[vdW-DF3-opt1] ScPt2In in Fm-3m, (110) surface, 6.9 Å film (remark: doubtful): near-Fermi-level density of states (DOS, window half-width ≈ 0.2 eV) = 0.572 states/eV per atom
[HSE06] cubic VCo in Pm-3m: near-Fermi-level density of states (DOS, window half-width ≈ 0.4 eV) = 0.271 states/eV per atom, spin polarization P close to the Fermi level = 60.86 %, maximum local spin moment = 1.798 Bohr magnetons
[r2SCAN] orthorhombic Ta3VCo2 in Fmm2: mean separation ⟨d⟩ between vanadium and its 15 closest neighbors = 2.924 Å
[r2SCAN] Cu3Sn2Bi in P63/mmc, (10-10) surface, 3.6 Å film: average nearest-neighbour interatomic distance = 2.581 Å, vertical distance between the film's topmost and bottommost nuclei = 2.204 Å, minimum interatomic distance = 2.524 Å
[r2SCAN] orthorhombic BaPbHf2O6 in Amm2, Sb-for-Pb substitution, 1-in-4 replacement: calculated largest spacing between adjacent energy levels near the Fermi level = 2.593 eV, calculated highest occupied to lowest unoccupied eigenvalue gap = 1.123 eV
[HSE06] Heusler ScCu2Ga in Fm-3m, (110) surface, 4.3 Å film: calculated band-gap energy = 0.00 eV
[r2SCAN+SOC] rhombohedral Al4Hf2ZrC6 in R-3m, Sn-for-Al substitution (site 1 of 2), 1-in-16 replacement (remark: doubtful: it includes the strain energy of another functional's geometry): substitution energy E_sub = 2.17 eV
[HSE06] monoclinic Mn6Al11Tl in C2/m, pair in the close arrangement (remark: not the ground state; doubtful: it includes the strain energy of another functional's geometry): pair association energy (negative favors association) = -0.285 eV
[r2SCAN] monoclinic Sc8ZnCuSe2S4 in C2/m: crystal density = 4.261 g/cc, average nearest-neighbour interatomic distance = 2.631 Å, unit cell dimension a = 13.07 Å, cell length b = 7.365 Å, c lattice constant = 7.698 Å, β angle of the conventional unit cell = 125.5 °
[PBEsol] orthorhombic Fe7Co in Pmmm, Au-for-Co substitution, 1-in-4 replacement: substitution energy E_sub = 1.21 eV
[BEEF-vdW] rhombohedral ScBiRu2O6 in R3 (remark: doubtful: the average over energy may be far from the value at the Fermi level itself, and can even change the other way): near-Fermi-level density of states (DOS, window half-width ≈ 0.4 eV) = 0.692 states/eV per atom
[r2SCAN] (1 0 0) orthorhombic In2Sn5 surface in Immm, 8.5 Å thick (remark: doubtful): near-Fermi-level density of states (DOS, window half-width ≈ 0.2 eV) = 0.338 states/eV per atom
[PBEsol] cubic MnFe3Te4 in P-43m (remark: not the ground state): crystal density = 7.288 g/cc, average nearest-neighbour interatomic distance = 2.472 Å, unit cell dimension a = 5.507 Å, mean separation ⟨d⟩ between iron and its 4 closest neighbors = 2.457 Å
[EAM (force field)] TiCu2 in Cmcm, (100) surface, 3.9 Å film (remark: doubtful): surface formation energy = 1.62 J/m2
[SevenNet-l3i5 (machine-learned potential)] orthorhombic LaFeAl4 in Pmma: softest optical mode frequency at q = 0 (negative if unstable) = 75.38 cm⁻¹
[PBEsol] tetragonal Hf2Pt9Zn in P4/mmm, Zr-for-Hf substitution, 1-in-8 replacement: substitution energy E_sub = 0.14 eV
[r2SCAN+SOC] stannite-type Cu2HgSnTe4, Bi-for-Hg substitution, 1-in-4 replacement: substitution energy E_sub = 1.19 eV
[r2SCAN+SOC] (10-11) rhombohedral Ta6Zn7 surface in R-3m, 12.8 Å thick (remark: doubtful: it includes the strain energy of another functional's geometry): surface formation energy = 2.60 J/m2
[LDA] orthorhombic MnNi3Te2Se2 in Cmm2 (remark: doubtful: it includes the strain energy of another functional's geometry): ΔH_mix relative to MnNi3Se4 (P-43m) and MnNi3Te4 (P-43m) = 4.666 meV atom⁻¹
[PBEsol] Zr3WN6 in Cmc21, Nb substituting for W, 1 in 4: substitution energy E_sub = 0.47 eV
[optPBE-vdW] (1 0 0) orthorhombic Au2Cu surface in Pnma, 8.3 Å thick: near-Fermi-level density of states (DOS, window half-width ≈ 0.2 eV) = 0.322 states/eV per atom
[r2SCAN] Mg3RhPt2In3 in P31m: near-Fermi-level density of states (DOS, window half-width ≈ 0.4 eV) = 0.411 states/eV per atom
[vdW-DF2] (0 0 1) monoclinic CoNiSi2 surface in P2_1, 13.3 Å thick (remark: doubtful: it includes the strain energy of another functional's geometry): surface formation energy = 0.59 J/m2
[MS-B86bl] orthorhombic Zr3HfTi2GeSi2 in Amm2 (remark: doubtful: it includes the strain energy of another functional's geometry): ΔH_mix relative to Zr3Ti3GeSi2 (P-62m) and Zr3Hf3GeSi2 (P-62m) = 5.457 meV atom⁻¹
[r2SCAN+rVV10] tetragonal MnPtCu2 in I4/mmm: near-Fermi-level density of states (DOS, window half-width ≈ 0.4 eV) = 0.341 states/eV per atom, spin polarization P close to the Fermi level = -14.60 %, maximum local spin moment = 4.044 Bohr magnetons
[evGW0@r2SCAN] monoclinic MgHgZnS3 in C2, Sb-for-Hg substitution, 1-in-5 replacement: calculated highest occupied to lowest unoccupied eigenvalue gap = 1.301 eV
[r2SCAN+rVV10] AgIn8 in I4/mmm, (100) surface, 9.8 Å film: work function = 4.01 eV
[LDA] CaLa2CSn in P2/m, Si substituting for Sn, 1 in 6 (remark: doubtful: it includes the strain energy of another functional's geometry): substitution energy E_sub = 1.14 eV
[HSEsol] (1 1 0) tetragonal Ru2Ir3Zn surface in P4/mmm, 7.6 Å thick: work function = 5.33 eV
[GAM] (1 0 0) monoclinic Au8In surface in C2/m, 17.2 Å thick: near-Fermi-level density of states (DOS, window half-width ≈ 0.2 eV) = 0.280 states/eV per atom
[MACE-MPA-0 (machine-learned potential)] (1 0 0) orthorhombic Ca2GeP2 surface in Cmc2_1, 3.8 Å thick: surface formation energy = 0.58 J/m2
[HISS] MgNb2S4 in Pnnm, (001) surface, 6.7 Å film: ionization energy = 4.46 eV